First-principles data

GeSn (No. 216), +1.5% biaxial strain in the (001) plane by WC → density of states within about 0.2 eV of the Fermi energy 0.058 states/eV per atom, strain energy per atom 3.211 meV per atom, average in-plane normal stress (+ tensile, − compressive) 1.164 GPa
GeHf₂ (No. 140), -1.2% biaxial strain in the (001) plane by PET-OMAD-S (machine-learned potential) → strain energy per atom 3.584 meV per atom, average in-plane normal stress (+ tensile, − compressive) -2.549 GPa